Simulation summary

Formula, Case, Functional, Remark, Result
clean GaAs(001)(2×4)-β2, "reaction GaCl3(g) → GaCl2* + Cl* (dissociative adsorption) at the two atoms of one dimer (bare As and bare As), the dimer is a top one, 2.55 nm² cell", ωB97M-V//r2SCAN+rVV10, r2SCAN+rVV10 missed its lab check on barriers, transition-state energy relative to the adsorbed state 2.98 eV; TS energy vs. separated reactants 1.30 eV; ΔE‡_rev 2.17 eV
"H-covered Si(001)-2×1, with one Ge atom in the nearest like top site that isn't bonded to the site", "reaction H* + H* → H2(g) (recombinative desorption) at the two atoms of one dimer (Si-H and Si-H), 2.36 nm² cell", HSE06-D3(BJ)//r2SCAN+rVV10 with a CCSD(T) cluster correction, r2SCAN+rVV10 missed its lab check on barriers, forward activation energy 2.88 eV; reverse activation barrier measured from the adsorbed final state 0.73 eV
amorphous SiO2 film surface with an areal OH density of 4.1/nm², "reaction O-H* + CoCp2 → O-Co(C5H5)* + CpH (CoCp2 = bis(cyclopentadienyl)cobalt), 1.45 nm² cell", rev-vdW-DF2//r2SCAN+rVV10, r2SCAN+rVV10 missed its lab check on barriers; a spin crossing wasn't calculated; one patch of a glass that a learned potential made; other bonds change too; the slab has a lower form, ΔE‡ (from the adsorbed state) 0.77 eV; apparent activation energy relative to the separated reactants -0.05 eV
(2×1)-reconstructed Si(100) carrying one H on every dimer atom, "etch step (*Ge)2(*SiH)SiF + HF(g) + H2O(g) → (*Ge)2SiF2 + *SiH2 + H2O(g) (HF breaking the Si-Si dimer bond, with H2O as the proton's relay; Ge in place of two of the site's Si neighbours), 1.18 nm² cell", RPBE//r2SCAN+rVV10, r2SCAN+rVV10 missed its lab check on barriers, ΔE‡ relative to the adsorbed state 1.45 eV; ETS relative to the separated reactants 1.15 eV; reverse reaction barrier with the products still adsorbed 2.05 eV
"NH2/NH-terminated β-Si3N4(0001) (6.0 NH2/nm², 6.0 NH/nm²)", "etch step (*N)2SiF2 + HCOOH(g) → (*N)SiF2(OCHO) + *NH (HCOOH breaking the Si-N back bond; once the site has reacted with 1 HF; the site also has a dative bond to *NH2), 1.50 nm² cell", HSE06-D3(BJ)//r2SCAN+rVV10, r2SCAN+rVV10 missed its lab check on barriers, intrinsic activation barrier (referenced to the adsorbed reactants) 3.33 eV; ETS (relative to separated reactants) 2.53 eV
amorphous Al2O3 with 7.2 OH per nm², "reaction C2H3O2* + H* → AcOH at a full inhibitor layer of acetic acid (bound by AcOH + OH* → C2H3O2* + H2O; 5.4 per nm²), 1.11 nm² cell", HSE06-D3(BJ)//r2SCAN+rVV10, r2SCAN+rVV10 missed its lab check on layers' densities and losses; an unconfirmed saddle; one patch of a glass that a learned potential made; the slab has a lower form, barrier height 1.77 eV
Rh(111) with 9.1×10¹⁴ cm⁻² F adsorbed on the terrace, "etch step *RhF2 + *F → RhF3(g) (the Rh is an adatom, and takes F from the terrace), 0.99 nm² cell", rev-vdW-DF2//r2SCAN+rVV10, not checked against measurements; a higher saddle may lie on the way; its electronic state is in doubt; r2SCAN+rVV10's magnetism here may be an artefact, barrier height 0.10 eV; reverse reaction barrier with the products still adsorbed 0.07 eV
amorphous HfO2 film surface with an areal OH density of 6.7/nm², "reaction PH3 → PH2* + H*, 1.19 nm² cell", HSE06-D3(BJ)//r2SCAN+rVV10, r2SCAN+rVV10 missed its lab check on barriers; a lower path may exist; one patch of a glass that a learned potential made; other bonds change too, ΔE‡ (from the adsorbed state) 2.01 eV; apparent activation energy relative to the separated reactants 1.30 eV
amorphous AlOF, "ligand transfer F* + SiCl4 → Cl* + SiFCl3, which hands Cl to a top Al atom (originally bonded to 4 F and 2 O), 1.39 nm² cell", rev-vdW-DF2//r2SCAN+rVV10, r2SCAN+rVV10 missed its lab check on barriers; a lower path may exist; one site of one small amorphous model; the starting site has a lower form, "ΔE‡ relative to the adsorbed state 1.21 eV; ETS relative to the separated reactants 0.79 eV; reverse reaction barrier with the products still adsorbed 1.52 eV; maximum energy climb along the path through desorption, from any state to a later one 1.21 eV"
"4H-SiC(0001), with one H on each top Si atom", "etch step (*C)3SiF + HF(g) → (*C)2SiF2 + *CH (HF breaking the Si-C back bond), 0.98 nm² cell", rev-vdW-DF2//r2SCAN+rVV10, r2SCAN+rVV10 missed its lab check on barriers; on the hexagonally stacked one of this polytype's two terraces, "intrinsic activation barrier (referenced to the adsorbed reactants) 2.52 eV; ETS (relative to separated reactants) 2.29 eV; backward activation energy Ea,b 1.41 eV"